Simulation summary

## NbW4Cr (space group P4/mmm)
DFT (r2SCAN) results
interband part of Im ε(ω) at a photon energy of 3 eV: 19
interband part of Im ε(ω) at a photon energy of 5 eV: 22

## Y$_{2}$ScAlO (space group P4/mmm, #123)
DFT (r2SCAN) results
interband part of Im ε(ω) at a photon energy of 0.5 eV: 1.1
interband part of Im ε(ω) at a photon energy of 0.75 eV: 4.8
interband part of Im ε(ω) at a photon energy of 1 eV: 17
interband part of Im ε(ω) at a photon energy of 1.25 eV: 22
interband part of Im ε(ω) at a photon energy of 1.5 eV: 25
interband part of Im ε(ω) at a photon energy of 2 eV: 27

## LaV$_{2}$Al$_{20}$ (space group Fd$\bar{3}$m, #227)
DFT (r2SCAN) results
interband part of Im ε(ω) at a photon energy of 0.5 eV: 142
interband part of Im ε(ω) at a photon energy of 0.75 eV: 131
interband part of Im ε(ω) at a photon energy of 1 eV: 98
interband part of Im ε(ω) at a photon energy of 1.25 eV: 64
interband part of Im ε(ω) at a photon energy of 1.5 eV: 43
interband part of Im ε(ω) at a photon energy of 2 eV: 25

## Cu$_{6}$Au (space group R$\bar{3}$m, #166)
DFT (r2SCAN) results
interband part of Im ε(ω) at a photon energy of 3 eV: 5.8
interband part of Im ε(ω) at a photon energy of 5 eV: 5.9

## Ni$_{3}$PtSi$_{4}$ (space group P2$_{1}$/m, #11)
DFT (r2SCAN) results
interband part of Im ε(ω) at a photon energy of 3 eV: 14
interband part of Im ε(ω) at a photon energy of 5 eV: 13

## Ca$_{2}$PtGe$_{3}$ (space group Fmmm, #69)
DFT (r2SCAN) results
interband part of Im ε(ω) at a photon energy of 0.5 eV: 35
interband part of Im ε(ω) at a photon energy of 0.75 eV: 29
interband part of Im ε(ω) at a photon energy of 1 eV: 19
interband part of Im ε(ω) at a photon energy of 1.25 eV: 11
interband part of Im ε(ω) at a photon energy of 1.5 eV: 8.9
interband part of Im ε(ω) at a photon energy of 2 eV: 13

## Mn3Ge (space group Pm-3n)
DFT (r2SCAN) results
interband part of Im ε(ω) at a photon energy of 3 eV: 15
interband part of Im ε(ω) at a photon energy of 5 eV: 9.9

## Au$_{6}$SnBi (space group Pmm2, #25)
DFT (r2SCAN) results
interband part of Im ε(ω) at a photon energy of 3 eV: 11
interband part of Im ε(ω) at a photon energy of 5 eV: 5.2

## CaAlSn (space group Pnma)
DFT (r2SCAN) results
interband part of Im ε(ω) at a photon energy of 0.5 eV: 36
interband part of Im ε(ω) at a photon energy of 0.75 eV: 30
interband part of Im ε(ω) at a photon energy of 1 eV: 26
interband part of Im ε(ω) at a photon energy of 1.25 eV: 28
interband part of Im ε(ω) at a photon energy of 1.5 eV: 29
interband part of Im ε(ω) at a photon energy of 2 eV: 20

## LaYIrZn (space group F-43m)
DFT (r2SCAN) results
interband part of Im ε(ω) at a photon energy of 3 eV: 12
interband part of Im ε(ω) at a photon energy of 5 eV: 9.5

## La$_{2}$PdIn$_{2}$ (space group C2/m, #12)
DFT (r2SCAN) results
interband part of Im ε(ω) at a photon energy of 3 eV: 8.9
interband part of Im ε(ω) at a photon energy of 5 eV: 7.3

## SrSc4Pt5 (space group P4/mmm)
DFT (r2SCAN) results
interband part of Im ε(ω) at a photon energy of 0.5 eV: 35
interband part of Im ε(ω) at a photon energy of 0.75 eV: 29
interband part of Im ε(ω) at a photon energy of 1 eV: 39
interband part of Im ε(ω) at a photon energy of 1.25 eV: 26
interband part of Im ε(ω) at a photon energy of 1.5 eV: 21
interband part of Im ε(ω) at a photon energy of 2 eV: 7.8

## CrCo2Ru (space group P4/mmm)
DFT (r2SCAN) results
interband part of Im ε(ω) at a photon energy of 0.5 eV: 54
interband part of Im ε(ω) at a photon energy of 0.75 eV: 43
interband part of Im ε(ω) at a photon energy of 1 eV: 52
interband part of Im ε(ω) at a photon energy of 1.25 eV: 42
interband part of Im ε(ω) at a photon energy of 1.5 eV: 35
interband part of Im ε(ω) at a photon energy of 2 eV: 48

## Mg12Zn6Ga (space group R-3)
DFT (r2SCAN) results
interband part of Im ε(ω) at a photon energy of 0.5 eV: 202
interband part of Im ε(ω) at a photon energy of 0.75 eV: 120
interband part of Im ε(ω) at a photon energy of 1 eV: 70
interband part of Im ε(ω) at a photon energy of 1.25 eV: 50
interband part of Im ε(ω) at a photon energy of 1.5 eV: 39
interband part of Im ε(ω) at a photon energy of 2 eV: 16

## SrRhPtGe2 (space group I-4m2)
DFT (r2SCAN) results
interband part of Im ε(ω) at a photon energy of 0.5 eV: 54
interband part of Im ε(ω) at a photon energy of 0.75 eV: 30
interband part of Im ε(ω) at a photon energy of 1 eV: 24
interband part of Im ε(ω) at a photon energy of 1.25 eV: 17
interband part of Im ε(ω) at a photon energy of 1.5 eV: 13
interband part of Im ε(ω) at a photon energy of 2 eV: 13

## Ti$_{7}$Bi$_{2}$ (space group P$\bar{6}$2m, #189)
DFT (r2SCAN) results
interband part of Im ε(ω) at a photon energy of 3 eV: 17
interband part of Im ε(ω) at a photon energy of 5 eV: 9.8

## Cu$_{6}$In (space group R$\bar{3}$, #148)
DFT (r2SCAN) results
interband part of Im ε(ω) at a photon energy of 3 eV: 7.5
interband part of Im ε(ω) at a photon energy of 5 eV: 6.7

## Mg$_{3}$Hf$_{2}$Ni$_{2}$ (space group Cmmm, #65)
DFT (r2SCAN) results
interband part of Im ε(ω) at a photon energy of 0.5 eV: 66
interband part of Im ε(ω) at a photon energy of 0.75 eV: 39
interband part of Im ε(ω) at a photon energy of 1 eV: 48
interband part of Im ε(ω) at a photon energy of 1.25 eV: 45
interband part of Im ε(ω) at a photon energy of 1.5 eV: 26
interband part of Im ε(ω) at a photon energy of 2 eV: 20

## Pd$_{5}$Ag$_{2}$Sb (space group I4/mmm, #139)
DFT (r2SCAN) results
interband part of Im ε(ω) at a photon energy of 3 eV: 10
interband part of Im ε(ω) at a photon energy of 5 eV: 5.7

## TaNi12Si3 (space group P4/mmm)
DFT (r2SCAN) results
interband part of Im ε(ω) at a photon energy of 0.5 eV: 25
interband part of Im ε(ω) at a photon energy of 0.75 eV: 45
interband part of Im ε(ω) at a photon energy of 1 eV: 54
interband part of Im ε(ω) at a photon energy of 1.25 eV: 55
interband part of Im ε(ω) at a photon energy of 1.5 eV: 52
interband part of Im ε(ω) at a photon energy of 2 eV: 32

## CaMgAg$_{4}$ (space group P6/mmm, #191)
DFT (r2SCAN) results
interband part of Im ε(ω) at a photon energy of 3 eV: 1.6
interband part of Im ε(ω) at a photon energy of 5 eV: 3.4

## Ca$_{2}$CuAu$_{2}$ (space group Immm, #71)
DFT (r2SCAN) results
interband part of Im ε(ω) at a photon energy of 3 eV: 4.8
interband part of Im ε(ω) at a photon energy of 5 eV: 3.9

## Ca$_{3}$LaZn$_{8}$ (space group R3m, #160)
DFT (r2SCAN) results
interband part of Im ε(ω) at a photon energy of 3 eV: 5.8
interband part of Im ε(ω) at a photon energy of 5 eV: 6.4

## AgHf₃N (space group Cmcm)
DFT (r2SCAN) results
interband part of Im ε(ω) at a photon energy of 3 eV: 9.8
interband part of Im ε(ω) at a photon energy of 5 eV: 6.6

## Pd$_{5}$In$_{6}$ (space group Immm, #71)
DFT (r2SCAN) results
interband part of Im ε(ω) at a photon energy of 3 eV: 9.6
interband part of Im ε(ω) at a photon energy of 5 eV: 7.2

## Y3ZrSb5 (space group P63/mcm)
r2SCAN+rVV10 results
interband part of Im ε(ω) at a photon energy of 0.5 eV: 21
interband part of Im ε(ω) at a photon energy of 0.75 eV: 17
interband part of Im ε(ω) at a photon energy of 1 eV: 20
interband part of Im ε(ω) at a photon energy of 1.25 eV: 24
interband part of Im ε(ω) at a photon energy of 1.5 eV: 23
interband part of Im ε(ω) at a photon energy of 2 eV: 24

## YAlSi (space group Cmcm)
DFT (r2SCAN) results
interband part of Im ε(ω) at a photon energy of 3 eV: 18
interband part of Im ε(ω) at a photon energy of 5 eV: 9.3

## Al$_{3}$Ge (space group Pm$\bar{3}$m, #221)
DFT (r2SCAN) results
interband part of Im ε(ω) at a photon energy of 0.5 eV: 43
interband part of Im ε(ω) at a photon energy of 0.75 eV: 73
interband part of Im ε(ω) at a photon energy of 1 eV: 49
interband part of Im ε(ω) at a photon energy of 1.25 eV: 56
interband part of Im ε(ω) at a photon energy of 1.5 eV: 66
interband part of Im ε(ω) at a photon energy of 2 eV: 19

## Sc$_{3}$S$_{4}$ (space group C2/m, #12)
DFT (r2SCAN) results
interband part of Im ε(ω) at a photon energy of 0.5 eV: 5.6
interband part of Im ε(ω) at a photon energy of 0.75 eV: 4.7
interband part of Im ε(ω) at a photon energy of 1 eV: 4.8
interband part of Im ε(ω) at a photon energy of 1.25 eV: 1.9
interband part of Im ε(ω) at a photon energy of 1.5 eV: 1.2
interband part of Im ε(ω) at a photon energy of 2 eV: 0.60

## PdS (space group P4$_{2}$/mmc, #131)
DFT (r2SCAN) results
interband part of Im ε(ω) at a photon energy of 3 eV: 15
interband part of Im ε(ω) at a photon energy of 5 eV: 6.5

## Y$_{3}$Ir$_{2}$Si$_{2}$ (space group Cmcm, #63)
DFT (r2SCAN) results
interband part of Im ε(ω) at a photon energy of 3 eV: 12
interband part of Im ε(ω) at a photon energy of 5 eV: 8.1

## ordered Ga$_{0.7}$Al$_{0.3}$ (space group C2/m, #12)
DFT (r2SCAN) results
interband part of Im ε(ω) at a photon energy of 0.5 eV: 226
interband part of Im ε(ω) at a photon energy of 0.75 eV: 125
interband part of Im ε(ω) at a photon energy of 1 eV: 69
interband part of Im ε(ω) at a photon energy of 1.25 eV: 39
interband part of Im ε(ω) at a photon energy of 1.5 eV: 28
interband part of Im ε(ω) at a photon energy of 2 eV: 15